When the reaction CH3C(O)CC(CH2)O* → CH3C(O)CC(CH)O* + H* on Ir(211) is calculated with RPBE//rev-vdW-DF2 (remark: not checked against measurements), the reaction energy (each species adsorbed separately) is -0.13 eV.
We ran r2SCAN+rVV10 on the reaction Hf(NMe2)4 → Hf(NMe2)3* + NMe2* (Hf(NMe2)4 = tetrakis(dimethylamido)hafnium) at a full inhibitor layer of acetic acid (bound by AcOH → C2H3O2* + ½ H2; 6.8 per nm²), less one molecule per cell, on bare (0001) face of cobalt (1.47 nm² cell) (remark: not checked against measurements) and found that its reaction energy (from the separated reactants to the adsorbed products) is -0.64 eV.
We ran ωB97M-V//r2SCAN+rVV10 on the reaction NH2* + Hacac → acac* + NH3 (Hacac = acetylacetone (enol)) on amorphous Si₃N₄ with 4.3×10¹⁴ cm⁻² NH₂ and 4.3×10¹⁴ cm⁻² NH (1.16 nm² cell) (remark: not checked against measurements; its edge-sharing tetrahedra may be unusually reactive; one patch of a glass that a learned potential made; the slab has a lower form) and found that its reaction energy (from the separated reactants to the separated products) is -0.58 eV.
When the dissociation of adsorbed RuH(PF₃)₄ into adsorbed RuH(PF₃)₃ and adsorbed PF₃ on the Ru/Si-terminated (110) surface of CsCl-type RuSi is calculated with rev-vdW-DF2 (remark: this method puts whole depositions too far uphill), the reaction energy (each species adsorbed separately) is -2.30 eV.
We ran r2SCAN+rVV10//rev-vdW-DF2 on the reaction Ru(cyclo[CH2CHCHCHCHCH])(PhEt)* → Ru(PhEt)* + cyclo[CH2CHCHCHCHCH]* on Ru(10-15) (PhEt: ethylbenzene) (remark: this method puts whole depositions too far uphill) and found that its reaction energy (each species adsorbed separately) is -0.90 eV.
When AlI₃_ads → AlI₂_ads + I_ads on aluminum-terminated Al₃Ta(110) is calculated with RPBE//rev-vdW-DF2 (remark: this method puts whole depositions too far uphill), the reaction energy (each species adsorbed separately) is 0.12 eV.
We ran RPBE//rev-vdW-DF2 on the dissociation step *CCC → *C2 + *C on the (111) facet of Mo (remark: not checked against measurements) and found that its reaction energy (each species adsorbed separately) is -1.04 eV.
We ran ωB97M-V//r2SCAN+rVV10 on the reaction O-[C4H12NSi]* + HfCl4 → O-HfCl3* + [C4H12NSi]Cl* at a full inhibitor layer of (dimethylamino)trimethylsilane (bound by SiMe3(NMe2) → SiC4H12N* + CH3*; 0.9 per nm²) on Al₂O₃ (amorphous, bare surface) (1.11 nm² cell) (remark: not checked against measurements; one patch of a glass that a learned potential made) and found that its reaction energy (from the separated reactants to the adsorbed products) is -1.62 eV.
When the loss of one H atom from adsorbed CH₂NCHC(CH₂)O to the Cu(111) surface, leaving CH₂C(O)CHNCH* and H* is calculated with optB88-vdW//rev-vdW-DF2 (remark: not checked against measurements), the reaction energy (each species adsorbed separately) is 0.78 eV.
We ran optB88-vdW//rev-vdW-DF2 on the reaction CpH* → (Cp)* + H* on Si-terminated ZrSi2(021) (axes c < a < b) (remark: not checked against measurements) and found that its reaction energy (each species adsorbed separately) is -0.07 eV.
When the reaction Ti(NH2)I4* → Ti(NH2)I3* + I* on N/Ti-terminated TiN(100) is calculated with r2SCAN+rVV10//rev-vdW-DF2 (remark: this method puts whole depositions too far uphill), the reaction energy (each species adsorbed separately) is -1.22 eV.
We ran HSE06-D3(BJ)//r2SCAN+rVV10 on the reaction O-H* + HfI4 → O-HfI3* + HI at a full inhibitor layer of ethanol (bound by EtOH + OH* → C2H5O* + H2O; 5.9 per nm²) on a-HfO₂ slab with 6.7 surface OH per nm² (1.19 nm² cell) (remark: not checked against measurements; one patch of a glass that a learned potential made; the separated products may be too high) and found that its reaction energy (from the separated reactants to the separated products) is -0.56 eV.
We ran RPBE//rev-vdW-DF2 on CHNH* dissociation to CNH* + H* on the NiSi(111) surface exposing both Ni and Si (remark: not checked against measurements) and found that its reaction energy (each species adsorbed separately) is 0.36 eV.
We ran RPBE//r2SCAN+rVV10 on the etch step (*Si)3SiBr + HF(g) → (*Si)2SiBrF + *SiH (HF breaking the Si-Si back bond) on (111) surface of silicon with every outermost atom terminated by a single hydrogen atom (1.15 nm² cell) (remark: not checked against measurements; other bonds change too) and found that its reaction energy (from the separated reactants to the product) is 0.35 eV.
When Al(N(CH₃)₂)3 → Al(N(CH₃)₂)2 + N(CH₃)₂ (all species adsorbed, RhAl(110), Al/Rh termination) is calculated with RPBE//rev-vdW-DF2 (remark: this method puts whole depositions too far uphill), the reaction energy (each species adsorbed separately) is 0.06 eV.
We ran rev-vdW-DF2 on the step from cyclo[CCH₂CH₂CHCHCHCH₂CH]* and O* (initial state) to cyclo[CCCH₂CH₂CHCHCHCH₂]* and OH* (final state) on the Rh(211) facet (remark: not checked against measurements) and found that its reaction energy (each species adsorbed separately) is -0.69 eV.
We ran HSE06-D3(BJ)//r2SCAN+rVV10 on the reaction [C2H5O]* + MoO2Cl2 → Cl* + [C2H5O]MoO2Cl at a full inhibitor layer of ethanol (bound by EtOH + OH* → C2H5O* + H2O; 4.7 per nm²) on a-Ta₂O₅ slab with 4.7 surface OH per nm² (1.27 nm² cell) (remark: not checked against measurements; one patch of a glass that a learned potential made; the slab has a lower form) and found that its reaction energy (from the separated reactants to the separated products) is 0.15 eV.
We ran r2SCAN+rVV10 on the reaction PH3(g) → PH2* + H* (dissociative adsorption; PH2 goes to the Ge atom and H to the P atom) at the two atoms of one dimer (bare Ge and bare P) on clean Ge(001) 2×1 (2.56 nm² cell) (remark: not checked against measurements) and found that its reaction energy (from the separated reactants to the product) is -1.31 eV.
When the formation of CH₃* and Cl* from adsorbed CH₃Cl on (010)-oriented ScSi with Sc/Si surface termination (Miller indices for c < a < b) is calculated with rev-vdW-DF2 (remark: not checked against measurements; the program warned about an electronic state), the reaction energy (each species adsorbed separately) is -2.65 eV.
We ran optB88-vdW//r2SCAN+rVV10 on the reaction Mo(C6H6)2 → C12H11Mo* + H* (by C-H scission) on amorphous WO₃ with 4.1 × 10¹⁴ OH/cm² (model of W native oxide) (1.46 nm² cell) (remark: not checked against measurements; a structure isn't fully relaxed; one patch of a glass that a learned potential made; the path was followed in a higher electronic state) and found that its reaction energy (from the separated reactants to the adsorbed products) is -0.37 eV.
When TiI₄* + AlCl₃* → AlCl₃I* + TiI₃* on Al₃Ti(110) (Al termination) is calculated with optB88-vdW//rev-vdW-DF2 (remark: this method puts whole depositions too far uphill), the reaction energy (each species adsorbed separately) is 0.65 eV.
We ran optB88-vdW//rev-vdW-DF2 on the surface reaction Al(CH₂CHCH₂)(C₂H₅)_ads → Al(C₂H₅)_ads + CH₂CHCH₂_ads at the Al/Ni-terminated (110) surface of NiAl (remark: this method puts whole depositions too far uphill) and found that its reaction energy (each species adsorbed separately) is 0.14 eV.
When the reaction [C4H7O2]* + Mo(CO)6 → [C4H7O2]Mo(CO)5* + CO at a full inhibitor layer of butanoic acid (bound by nPrCOOH + OH* → C4H7O2* + H2O; 3.4 per nm²) on a-SiO₂ slab with 4.1 surface OH per nm² (1.45 nm² cell) is calculated with r2SCAN+rVV10 (remark: not checked against measurements; one patch of a glass that a learned potential made; the separated products may be too high; the slab has a lower form), the reaction energy (from the separated reactants to the separated products) is 0.35 eV.
When the reaction RuCpEt(CO)2 → Ru(C5H5)Et(CO)* + CO* (RuCpEt(CO)2 = dicarbonyl(cyclopentadienyl)(ethyl)ruthenium) on bare (110) face of tungsten (1.13 nm² cell) is calculated with RPBE//r2SCAN+rVV10 (remark: not checked against measurements), the reaction energy (from the separated reactants to the adsorbed products) is -1.96 eV.